Computed values

When the first transition state in the aqueous cleavage of the Ge-O bond of Ge(OH)3-OGeH3 (a cluster model of GeO2) by acid hydrolysis with H3O⁺ (3 further explicit waters, etchant at 1 mol/L, associative path; at this point: Ge-O forms and H transfer) is calculated with B3LYP-D4/C-PCM, the germanium–oxygen separation along the bond to the leaving group is 1.854 angstrom, the imaginary frequency (absolute value) is 431 cm^-1, the forming Ge–O bond distance is 2.247 angstrom and the angle between the forming bond and the leaving-group bond is 177 deg.
When transition state 2 of the aqueous-phase Ge(OH)₃-OGeH₃ + H₃PO₄ reaction (Ge–O scission, cluster model of GeO₂) (3 further explicit waters, etchant at 1 mol/L, associative path; at this point: H transfer) is calculated with B3LYP-D4/C-PCM, the germanium–oxygen separation along the bond to the leaving group is 1.846 angstrom and the imaginary frequency (absolute value) is 644 cm^-1.
We ran B3LYP-D4/C-PCM on transition state 2 of the aqueous-phase GeCl(OH)₂-OGeH₃ + HF reaction (Ge–O scission, cluster model of GeO₂) (3 further explicit waters, etchant at 1 mol/L, associative path; at this point: H transfer) and found that its germanium–oxygen separation along the bond to the leaving group is 1.837 angstrom and its imaginary frequency (absolute value) is 411 cm^-1.
We ran ωB97X-D3(BJ) on GeH₄ + CH₃OH → GeH₃OCH₃ + H₂ (gas-phase protonolysis) and found that its Ge-O bond length in the first product (bond formed by the reaction) is 1.78 angstrom, its Mayer bond order of the new Ge-O bond in the first product is 0.99, its q_Ge (Hirshfeld, product 1) is 0.38 e, its new H-H bond length (product 2) is 0.76 angstrom and its MBO of the newly formed H–H bond in the second product is 1.00.
When the fourth transition state in the aqueous cleavage of the Ge-O bond of Ge(OH)2F-OSiH3 (a cluster model of SiGe's oxide) by F⁻ (3 further explicit waters, etchant at 1 mol/L, associative path; at this point: Ge-O breaks) is calculated with B3LYP-D4/C-PCM, the germanium–oxygen separation along the bond to the leaving group is 2.553 angstrom and the imaginary frequency (absolute value) is 53 cm^-1.
When the first transition state in the aqueous cleavage of the Ge-O bond of Ge(OH)3-OGe(OH)3 (a cluster model of GeO2) by NH2OH (by its O) (3 further explicit waters, etchant at 1 mol/L, associative path; at this point: Ge-O forms) is calculated with B3LYP-D4/C-PCM, the germanium–oxygen separation along the bond to the leaving group is 1.762 angstrom, the imaginary frequency (absolute value) is 114 cm^-1, the forming Ge–O bond distance is 2.814 angstrom and the angle between the forming bond and the leaving-group bond is 82 deg.
When TS1 for Ge–O cleavage by HF in the GeO₂ cluster model GeCl₃-OGeH₃ in aqueous solution (3 further explicit waters, etchant at 1 mol/L, associative path; at this point: Ge-F forms and 2 H transfers) is calculated with B3LYP-D4/C-PCM, the germanium–oxygen separation along the bond to the leaving group is 1.751 angstrom, the imaginary frequency (absolute value) is 184 cm^-1, the forming Ge–F bond distance is 2.407 angstrom and the angle between the forming bond and the leaving-group bond is 80 deg.
We ran B3LYP-D4/C-PCM on the INT2 structure on the aqueous-phase pathway for Ge–O scission of GeCl₃-OGeH₃ (a molecular model of GeO₂) by the OH⁻ anion (3 further explicit waters, etchant at 1 mol/L, associative path; at this point: adduct) and found that its germanium–oxygen separation along the bond to the leaving group is 1.832 angstrom.
When the third transition state in the aqueous cleavage of the Ge-O bond of Ge(OH)3-OSi(OH)3 (a cluster model of SiGe's oxide) by HF (3 further explicit waters, etchant at 1 mol/L, associative path; at this point: Ge-O breaks) is calculated with B3LYP-D4/C-PCM, the germanium–oxygen separation along the bond to the leaving group is 2.384 angstrom and the imaginary frequency (absolute value) is 68 cm^-1.
We ran B3LYP-D4/C-PCM on the first transition state in the aqueous cleavage of the Ge-O bond of Ge(OH)2F-OSiH3 (a cluster model of SiGe's oxide) by OH⁻ (3 further explicit waters, etchant at 1 mol/L, associative path; at this point: Ge-O forms and 2 H transfers) and found that its germanium–oxygen separation along the bond to the leaving group is 1.787 angstrom, its imaginary frequency (absolute value) is 897 cm^-1, its forming Ge–O bond distance is 2.109 angstrom and its angle between the forming bond and the leaving-group bond is 87 deg.
When the third intermediate in the aqueous cleavage of the Ge-O bond of Ge(OH)F2-OGe(OH)3 (a cluster model of GeO2) by water (3 further explicit waters, in pure water, associative path; at this point: adduct) is calculated with B3LYP-D4/C-PCM, the germanium–oxygen separation along the bond to the leaving group is 1.866 angstrom.
We ran B3LYP-D4/C-PCM on the intermediate in the aqueous cleavage of the Ge-O bond of GeH3-OH by F⁻ (3 further explicit waters, etchant at 1 mol/L, associative path; at this point: adduct) and found that its germanium–oxygen separation along the bond to the leaving group is 1.878 angstrom, its Ge–F distance to the incoming group is 2.431 angstrom and its angle between the newly bound group and the leaving group at the reaction center is 177 deg.
We ran B3LYP-D4/C-PCM on the third transition state in the aqueous cleavage of the Ge-O bond of GeF3-OSiH3 (a cluster model of SiGe's oxide) by F⁻ (3 further explicit waters, etchant at 1 mol/L, associative path; at this point: 2 H transfers) and found that its germanium–oxygen separation along the bond to the leaving group is 1.959 angstrom and its imaginary frequency (absolute value) is 604 cm^-1.
We ran B3LYP-D4/C-PCM on the intermediate species in Ge–O bond rupture via F⁻ attack on Ge(OGeH₃)(OH)₂-OGeH₃ (a molecular model of GeO₂) in aqueous medium (3 further explicit waters, etchant at 1 mol/L, associative path; at this point: adduct) and found that its germanium–oxygen separation along the bond to the leaving group is 1.806 angstrom, its Ge–F distance to the incoming group is 1.919 angstrom and its angle between the newly bound group and the leaving group at the reaction center is 89 deg.
When the first intermediate on the reaction path for Ge–O cleavage by H₂PO₄⁻(aq) in GeO₂ modeled as the Ge(OH)₃-OGe(OH)₃ cluster (3 further explicit waters, etchant at 1 mol/L, associative path; at this point: adduct) is calculated with B3LYP-D4/C-PCM, the germanium–oxygen separation along the bond to the leaving group is 1.804 angstrom.
When the fourth transition state in the aqueous cleavage of the Ge-O bond of GeF3-OSiH3 (a cluster model of SiGe's oxide) by HF2⁻ (3 further explicit waters, etchant at 1 mol/L, associative path; at this point: Ge-O breaks) is calculated with B3LYP-D4/C-PCM, the germanium–oxygen separation along the bond to the leaving group is 3.351 angstrom and the imaginary frequency (absolute value) is 55 cm^-1.
We ran B3LYP-D4/C-PCM on the first transition state in the aqueous cleavage of the Ge-O bond of GeH2(GeH3)-OH (a cluster model of germanium) by HF with H3O⁺ (3 further explicit waters, etchant at 1 mol/L, its parts already together, associative path; at this point: Ge-F forms and H transfer) and found that its germanium–oxygen separation along the bond to the leaving group is 2.031 angstrom, its imaginary frequency (absolute value) is 150 cm^-1, its forming Ge–F bond distance is 2.293 angstrom and its angle between the forming bond and the leaving-group bond is 173 deg.
We ran B3LYP-D4/C-PCM on the first intermediate in the aqueous cleavage of the Ge-O bond of Ge(OH)2F-OGe(OH)3 (a cluster model of GeO2) by water (3 further explicit waters, in pure water, associative path; at this point: adduct) and found that its germanium–oxygen separation along the bond to the leaving group is 1.782 angstrom.